First-principles data

1. Pt2B [Fddd], (010) surface, 10.7 Å film: r2SCAN+SOC work function Φ 5.38 eV
2. (110)-oriented Au3In2Bi2 surface [C2/m], 12.2 Å thick: mBEEF (remark: doubtful: the cells may differ in a second way, such as a distortion that only some of them made, so their differences needn't come from the stated change) work function Φ 4.22 eV
3. (110)-oriented B2 uranium arsenide surface, 7.3 Å thick: r2SCAN+SOC work function Φ 3.69 eV
4. (001)-oriented pyrite-type rhodium dioxide surface, 14.4 Å thick: HSE06 work function Φ 6.02 eV
5. LaSc2Al3, (110) thin film, slab thickness of about 12 Å, indexed in the ordered cell, Al atoms nearest the surface replaced with Ga: HSE06 work function Φ 3.39 eV
6. (110)-oriented Rb3As2 surface [C2/c], 18.9 Å thick: r2SCAN+SOC work function Φ 1.85 eV
7. NbW4 [C2/m], (110) surface, 8.5 Å film: r2SCAN work function Φ 4.45 eV
8. (11-20)-oriented RuIrNi2Al4 surface [R-3m], 10.4 Å thick: HISS work function Φ 5.04 eV
9. (100)-oriented TaFeSi surface [Pnma], 6.1 Å thick: r2SCAN work function Φ 4.92 eV
10. TiIr2RhAl4 [R-3m], (11-20) surface, 4.3 Å film: PBEsol (remark: not the ground state) work function Φ 4.60 eV
11. (010)-oriented Ti3TaW4 surface [Cmm2], 9.0 Å thick: HSE06 work function Φ 4.84 eV
12. (100)-oriented LaAgCuGe2 surface [I-4m2], 6.4 Å thick: PBEsol work function Φ 3.97 eV
13. NbPtSe2Te2, freestanding sheet: PBEsol (remark: doubtful) work function Φ 4.42 eV
14. (100)-oriented Cu2In2Sb surface [C2/m], 17.2 Å thick: LDA work function Φ 4.26 eV
15. (101)-oriented Nb4GaGe surface [P4/mcc], 8.0 Å thick: r2SCAN+SOC work function Φ 3.91 eV
16. (100)-oriented tin arsenide surface [I4mm], 9.9 Å thick: LDA+SOC work function Φ 4.95 eV
17. (100)-oriented Y5PtSe4 surface [I4/mmm], 6.0 Å thick: PBEsol work function Φ 3.10 eV
18. (001)-oriented ScRhAs surface [Pnma], 7.5 Å thick: PBEsol work function Φ 3.50 eV
19. (110)-oriented V3Rh2Pt surface [P4/mmm], 7.6 Å thick: OFR2 work function Φ 4.69 eV
20. Au3In5Sn [Imm2], (010) surface, 13.9 Å film: PBEsol work function Φ 4.26 eV
21. (111)-oriented VCr surface [Fd-3m], 16.6 Å thick: LDA work function Φ 4.15 eV
22. Sr4Ag [I4/m], (001) surface, 8.1 Å film: r2SCAN+D3(BJ) work function Φ 2.63 eV
23. Sc2Ni6Si, (0001) thin film, slab thickness of about 11 Å, indexed in the ordered cell, Ni atoms nearest the surface replaced with Pd: r2SCAN work function Φ 4.48 eV
24. MgAl2B6, (10-10) film, about 14 Å thick ({11-20} on the underlying hexagonal axes): r2SCAN (remark: doubtful) work function Φ 5.14 eV